First-principles data

amorphous GeSe, reaction Ge-Ge + H2 → Ge-H + H-Ge of one molecule with one Ge-Ge bond, at one 2.72 Å bond picked as typical, with the attacked Ge bonded to 2 Se and 1 Ge, and the leaving Ge to 2 Se and 2 Ge at angles of 114°, 115° and 127° to the bond, with the molecule beside it, before it reacts; r2SCAN+rVV10 (remark: a learned potential made the glass); Bader charge of the attacked Ge 0.58 e; Bader charge of the leaving Ge 0.45 e; Bader charge of the molecule's attacking H -0.06 e; Bader charge of the transferred H 0.03 e
amorphous GeSe2, reaction Ge-Se + HF → Ge-F + H-Se of one molecule with one Ge-Se bond, at one 2.41 Å bond picked as typical, with the attacked Ge bonded to 4 Se, and the leaving Se to 2 Ge at an angle of 103° to the bond, with the molecule beside it, before it reacts; r2SCAN+rVV10 (remark: a learned potential made the glass); Bader charge of the attacked Ge 0.98 e; Bader charge of the leaving Se -0.48 e; Bader charge of the molecule's F -0.80 e; Bader charge of the transferred H 0.69 e